DFT results

At the r²SCAN ΔSCF on r²SCAN+rVV10 geometries level, a Ti atom (in Cl3Ti; bonded to 3 Cl, and to O of the surface) of the adsorbed product of the step O-H* + TiCl4 → O-TiCl3* + HCl on (100) surface of Si0.5Ge0.5 with each dimer capped by OH at silicon and H at germanium, the groups alternating sides along the row (surface coverage 0.82 nm⁻²) (remark: its lab check passed, but had no case like this; one random arrangement of the alloy; its calibration, in a metal, may not carry over; the product may have lower forms; less sure, as electrons probably drifted into a level that the hole pulls down; less sure for a transition metal in a compound) shows a core-level Ti 2p3/2 binding energy (from the vacuum level of the adsorbate-free surface, calibrated to one measured line) of 461.26 eV.
According to ωB97X-D3(BJ), the gas-phase ligand exchange Co(tmeda)Cl2 + SiH2I2 → Co(tmeda)ClI + SiH2ClI (tmeda: tetramethylethylenediamine) has an activation entropy at 298 K and 1 bar (from separated reactants, quartet path) of -199.5 J/(mol K) and a zero-point contribution to the activation enthalpy (from separated reactants, quartet path) of 4.6 kJ/mol.
According to HSE06-D3(BJ)//r²SCAN+rVV10, the etch step (*N)2(*NH)SiH + HF(g) + NH3(g) → (*N)2SiHF···*NH2 + NH3(g) (HF adding across the Si-N back bond (to *NH), with NH3 as the proton's relay) on β-Si3N4(0001) at 6.0 Si-H/nm² plus 6.0 NH/nm² (1.50 nm² surface cell) has a calculated gap of the thin slab with its surface states (before the step) of 4.92 eV, a highest occupied level of the slab (before the step, relative to vacuum) of -5.74 eV, a lowest unoccupied level of the slab (before the step, relative to vacuum) of -0.82 eV, a calculated gap of the thin slab with its surface states (at the transition state) of 4.89 eV, a calculated gap of the thin slab with its surface states (after the step, with any gaseous product gone) of 4.98 eV and a highest occupied level of the slab (after the step, with any gaseous product gone, relative to vacuum) of -6.05 eV.
According to r²SCAN+rVV10, the band of the antisymmetric C-H stretch of CH3 bonded to Si (6 modes per cell) at the reacting site after the step Ge-H* + SiMe3(NMe2) → Ge-SiMe3* + HNMe2 on Ge(111) with each topmost Ge atom capped by a single H (cell area 1.2 nm²) (remark: the product may have lower forms) has a mean length of the stretching bonds of 1.094 Å and a Cartesian force constant between the bond's two atoms (along the bond) of 30.2 eV/Å².
At the r2SCAN meta-GGA level, the Y_Zr-Mg_Zr complex in baddeleyite (zirconia) (charge -1, atom: O with 1 O at 1.49 Å, 1 Mg at 2.07 Å, 1 Zr at 2.23 Å and 1 Y at 2.86 Å, 2.1 Å from the defect) shows a Bader charge of O (ground state) of -0.76 e and a change in the Bader charge of O (from the perfect crystal) of 0.54 e.
According to r²SCAN+rVV10, Be/Zr co-substituted wurtzite GaN with cation-site fractions of 4.17% Be and 4.17% Zr (zero stress, one Ga44Be2Zr2N48 special quasirandom structure (SQS)) (remark: this method missed its lab check) has an optical permittivity perpendicular to c of 5.49 and an optical permittivity along c of 5.66.
According to optB88-vdW//rev-vdW-DF2, CH3OH(ads) on PF3-precovered Ir(111) with a PF3 areal density of 2.9 × 10^14 cm⁻² (surface cell area 1.03 nm²) (remark: the same calculation in rev-vdW-DF2 missed its lab check on clean surfaces) has an adsorption energy (negative if bound) of -0.82 eV and a change in adsorption energy from the clean surface (positive if weaker) of -0.10 eV.
At the DD-PBE0 on HSE06 geometries level, the H_i-Hf_Y complex in cubic yttrium oxide (charge -1, spin 1/2, on the Y site with 6 O at a mean 2.28 Å, about C1 symmetry, nucleus: Y with 6 O at 2.23 to 2.45 Å, with the most spin) shows a net spin on the atom (in its Voronoi cell) of 0.168 electrons.
At the r²SCAN+rVV10 level, one NO molecule in organosilicate glass (SiCOH) with one methyl group to each Si (modelled as Si22C22O33H66) (at one cell's lowest site, centred 1.07 Å from the nearest atom of the undisturbed glass, closest contact O to H 2.72 Å, at rest) (remark: the glass is a bond-switching model; the search can miss sites where the gas takes an electron or reacts) shows a Bader charge of the molecule of -0.02 e, a share of the free molecule's spin that stays on it of 0.99, a bond length in the molecule of 1.166 Å, a largest displacement of an atom of the glass of 3.33 Å and a strain energy of the glass of 0.04 eV.
At the r²SCAN ΔSCF level, a Zn atom (neighbours O at 1.83, 1.86 and 1.97 Å; nearest metal Zn at 2.91 Å; 2.24 Å from the defect) at an O vacancy (charge +2; the missing O was bonded to 1 In and 3 Zn; nearest metals Zn at 2.2 Å, Zn at 2.4 Å, Zn at 2.4 Å, In at 2.6 Å and Zn at 3.1 Å) in amorphous indium-zinc oxide (1:3 In:Zn) (remark: not checked against measurements; a learned potential made the glass; without the cell's charged background, about 0.2 eV higher per unit of positive charge) shows a core-level Zn 2p binding-energy shift (relative to its element's mean in the defect-free film) of 0.71 eV.
According to TASK, gallium vacancy near the heterointerface of pseudomorphic Al0.25Ga0.75N grown on GaN(0001) (d = 3.5 Å into Al0.25Ga0.75N from interface 2, (000-1) N-face of GaN abutting Al0.25Ga0.75N, NN: 4 N) (remark: one site in one model; a broken-symmetry spin state; the same calculation in HSE06 missed its lab check) has an effective correlation energy U (charge 0) of 0.87 eV.
At the RPBE on rescaled PBEsol geometries level, an excess oxygen atom in a-VN (begun with parallel moments, in one cell, at the most stable site, with nearby atoms V 1.92, V 1.95, V 2.00, V 2.08 Å away, without zero-point energy) (remark: not checked against measurements; the glass itself settled at a site, which makes this unsure; a learned potential made the glass) shows a solution energy at the most stable site (per atom, from triplet O2 gas) of -2.39 eV.
According to r2SCAN meta-GGA, In-site-doped InSb (F-43m) with 9.0×10²⁰ Cd atoms per cm³ (6.25% of that sublattice) (periodically arranged neutral impurities, cell dimensions from r2SCAN+rVV10 for the undoped crystal, no spin-orbit interaction) (remark: not checked against measurements) has a band velocity relative to the undoped band's (corrected for the array's band folding, at the Fermi surface) of 1, a spectral weight kept by the unfolded band (at the Fermi surface) of 90 %, a share of the band on Cd (at the Fermi surface) of 2.8 % and a share of the band on the replaced atom before doping (at the Fermi surface) of 1.4 %.
According to ωB97X-D3(BJ), the vapor-phase conversion of NiCl2 and SiH(CH3)3 into NiHCl and SiCl(CH3)3 by exchange of ligands has a Ni-Cl distance (reacting bond in the first reactant) of 2.07 Å, a Ni-Cl Mayer bond order (reacting bond in the first reactant) of 1.15, a Hirshfeld charge on the Ni in the first reactant of 0.41 e, a Si-H distance (reacting bond in the second reactant) of 1.49 Å, a Si-H Mayer bond order (reacting bond in the second reactant) of 0.94 and a Hirshfeld charge on the Si in the second reactant of 0.36 e.
At the HSE06 hybrid DFT level, the B_C-B_C complex in zinc-blende silicon carbide (3C polytype, charge +1, spin 1/2, about Cs symmetry, nucleus: Si with 3 C at 1.88 to 1.89 Å and 1 B at 1.94 Å, 1.94 Å from the atom with the most spin, mean of 2 alike) (remark: probably depends on the cell's size; the isotropic part lacks core polarization) shows an isotropic ²⁹Si hyperfine coupling a of 9.68 MHz and an axial ²⁹Si hyperfine coupling b (A∥ = a + 2b) of -0.34 MHz.
According to rev-vdW-DF2, the band of the Mo-Cl stretch of Cl bonded to Mo (one mode per cell) at the reacting site after the step MoO2Cl2 → MoO2Cl* + Cl* on uncovered InAs(110) (cell area 1.6 nm²) (remark: not checked against measurements; the product may have lower forms) has an infrared intensity (per cell, field normal to the surface) of 38 km/mol.
At the HSE06 hybrid DFT level, the O_N-Ga_Al complex in wurtzite aluminum nitride [P63mc] (charge 0, spin 1/2, about Cs symmetry, nucleus: N with 4 Al at 1.89 to 1.90 Å, 3.6 Å from the atom with the most spin, mean of 2 alike) (remark: this charge is never the stable one) shows an isotropic ¹⁴N hyperfine coupling a of 6.61 MHz, an axial ¹⁴N hyperfine coupling b (A∥ = a + 2b) of 0.47 MHz, a quadrupole coupling eQVzz/h of ¹⁴N of 0.25 MHz, a field-gradient asymmetry η of 0.77, a net spin on the atom (in its Voronoi cell) of 0.013 electrons and a net s spin on the atom (in its PAW sphere) of 0.002 electrons.
At the HSE06 hybrid DFT level, the C_N-Be_B complex in h-boron nitride [P63/mmc] (at the measured lattice, charge +1, spin 1/2, about Cs symmetry, nucleus: B with 3 N at 1.44 to 1.46 Å, 1.46 Å from the atom with the most spin, mean of 2 alike, the lower in isotropic coupling's size of 2 such) shows a quadrupole coupling eQVzz/h of ¹¹B of 3.74 MHz, a field-gradient asymmetry η of 0.12, a net spin on the atom (in its Voronoi cell) of 0.004 electrons, a net s spin on the atom (in its PAW sphere) of -0.002 electrons and a net p spin on the atom (in its PAW sphere) of -0.002 electrons.
At the DFT (PBEsol) level, the band of the O-H stretch of hydrogen-bonded OH bonded to two Hf (2 modes per cell) at the reacting site before the step O-H* + MoF6 → O-MoF5* + HF on hydroxylated (-111) surface of monoclinic HfO2 with 2.3 terminal OH/nm² and 2.3 bridging OH/nm² (cell area 1.3 nm²) (remark: such values missed their lab check in r2SCAN+rVV10; other bonds also changed, which the equation doesn't show) shows a harmonic wavenumber (intensity-weighted mean) of 2686 cm-1.
At the transition-state theory on r²SCAN+rVV10 level, the reaction Ti-O + NH3 → Ti-NH2 + H-O of one molecule with one Ti-O bond in TiSi2O6 in the amorphous state (attack at Ti 6-fold coordinated by O, leaving O 3-fold coordinated by Ti at 92° and 98° to the reacting bond, one 2.18 Å bond chosen for low product energy) (remark: not checked against measurements; a learned potential made the glass; other bonds change too; includes the molecule's move from another atom, where it may react more easily; no tunnelling or back reaction) shows a log10 of the prefactor in s⁻¹ (including the zero-point term, 25 °C) of 14.9, a log10 of the prefactor in s⁻¹ (including the zero-point term, 400 °C) of 13.6 and a log10 of the prefactor in s⁻¹ (including the zero-point term, 900 °C) of 13.2.
At the RPBE//rev-vdW-DF2 level, the reaction 22 TiSi(s) + Ti(C6H6)2(g) → 11 TiSi2(s) + 12 TiC(s) + 6 H2(g) (remark: this method missed its lab check, putting depositions too far uphill) shows an electronic reaction energy of -2.75 eV, a reaction free energy with each gas at 1 bar (200 °C) of -7.04 eV, a reaction free energy with each gas at 1 bar (300 °C) of -7.62 eV and a reaction free energy with each gas at 1 bar (400 °C) of -8.20 eV.
According to optB88-vdW on rev-vdW-DF2 geometries, an ordered monolayer of the thiol C6H6S (R-SH → RS* + H*, R = phenyl, H* on a surface anion) on bare tetragonal SrTiO3(001), SrO-ended (remark: this kind of calculation missed its lab check; at one density or more, protons moved, so the layer isn't quite the equation's product) has a packing density with the lowest energy per molecule (out of 2.2, 3.3 and 4.95) of 2.20 molecules/nm².
According to rev-vdW-DF2, the band of the C-C stretch of CH bonded to two C and Hf (mixed with the bend of CH bonded to two C and Hf; C-C stretch of CH3 bonded to C; the 3rd highest in wavenumber of 3 such; one mode per cell) at the reacting site after the step Si-H* + Hf(MeCp)2Me(OMe) → Si-Hf(MeCp)2(OMe)* + CH4 on Si(100)-(2×1), with one H on each dimer atom (1.2 nm² cell) (remark: the product may have lower forms) has a harmonic wavenumber of 1237 cm-1.
According to r²SCAN+rVV10, the reaction Ti(NMe2)4 → Ti(NMe2)3* + NMe2* (dissociative adsorption) on bare Ti(0001) (1.19 nm² cell) (remark: its electronic state is in doubt; r2SCAN+rVV10's magnetism here may be an artefact; the saddle covers only a later part of the step) has a zero-point correction to the activation barrier (from the start of the path) of 0.00 eV.
At the r²SCAN on r²SCAN+rVV10 geometries level, a Cl atom (in ClOP; bonded to P) of the adsorbed product of the step O-H* + O-POCl2* → (O)2POCl* + HCl (earlier: POCl3 binds at O-H and loses Cl as HCl) on amorphous SiO2 with 4.1 OH groups/nm² (surface coverage 0.69 nm⁻²) (remark: one small patch, and a learned potential made the glass; the surface is metastable, as it has a lower form; the product may have lower forms) shows a Bader charge of Cl (ground state) of -0.60 e, a Bader charge of Cl (with the core hole, counting its charge) of 0.11 e and an adsorbate's gain of Bader electrons with the core hole (which overstates the charge transfer) of 0.20.
At the PBEsol ΔSCF on r²SCAN+rVV10 geometries level, a C atom (in C11H10Co2O5; bonded to 2 C and 2 Co) of the adsorbed product of the step CCTBA → CO* + C11H10Co2O5* (CCTBA dissociates at its Co-C bond) on clean (100) surface of TiN (surface coverage 0.86 nm⁻²) (remark: its lab check passed, but had no case like this; the product may have lower forms; a charge-transfer final state, so the main line may lie higher) shows a core-level C 1s binding energy (from the Fermi level, calibrated to one measured line) of 284.50 eV.
According to HSE06 hybrid DFT, the Cu_Ga defect in cubic gallium phosphide (charge 0, spin 1, about C3v symmetry, nucleus: Cu with 4 P at 2.27 to 2.32 Å, part of the defect and with the most spin) (remark: not checked against measurements; sensitive to the k-mesh; rough, as it's sensitive to the k-mesh) has a quadrupole coupling eQVzz/h of ⁶³Cu of 47.7 MHz and a field-gradient asymmetry η of 0.00.
According to r²SCAN+rVV10, polar orthorhombic (Pca21) HfO2 with Gd on 12.5% of the cation sites and compensating vacancies on 3.12% of the O sites (clamped to the polar phase's (111) plane at -2% biaxial strain, in its own lowest orientation, one quasi-random Hf28Gd4O62 cell) has a mean Bader charge of Gd of 2.20 e, a mean Bader charge of Hf of 2.72 e and a mean Bader charge of O of -1.37 e.
At the rev-vdW-DF2 level, W in place of one Ru atom 0.3 Å below the Ru(10-11) surface (remark: this method missed its lab check on pure metals) shows a substitution energy (W taken from solid W, Ru returned to solid Ru) of 0.02 eV and a segregation energy (from the like site 4.4 Å deep, negative if this site is favored) of 0.29 eV.
At the TASK level, oxygen vacancy near the HfSiO4/Si(001) interface (HfSiO4/Si(001) interface 1 (upper Si face), 7.1 Å into the a-HfSiO4, site coordinated by 2 Hf and 1 Si) (remark: one site in one model; one charge is only metastable; a nearby site is lower; a lower state of another sort isn't counted; not converged with the cell's size; a lower structure may be missing; the same calculation in HSE06 missed its lab check) shows a transition level above valence band of Si (+2/+1) of 1.71 eV.
At the r²SCAN on r²SCAN+rVV10 geometries level, an Al atom (in C3H8AlO2; bonded to 2 O, and to 2 O of the surface) of the adsorbed product of the step O-AlMe(OiPr)* + H2O → O-Al(OH)(OiPr)* + CH4 (earlier: AlMe2(OiPr) monomer binds at O-H and loses Me as CH4) on hydroxyl-covered hexagonal La2O3(0001) bearing 10.0 OH groups per square nanometer (surface coverage 0.83 nm⁻²) (remark: one of several forms of this termination; the surface is metastable, as it has a lower form; the product may have lower forms; a little less sure, as it converged slowly) shows a Bader charge of Al (with the core hole, counting its charge) of 2.93 e and an adsorbate's gain of Bader electrons with the core hole (which overstates the charge transfer) of 0.30.
At the HSE06 on r²SCAN+rVV10 geometries level, (Sr, Ge) co-doped layered hexagonal GaN with 12.5% Sr and 12.5% Ge on the cation sites, layers held flat (zero stress, one Ga36Sr6Ge6N48 special quasirandom structure (SQS)) (remark: not checked against measurements) shows a highest filled level relative to the wurtzite phase's (aligned at the anions) of -0.27 eV and a lowest empty level relative to the wurtzite phase's (aligned at the anions) of -0.13 eV.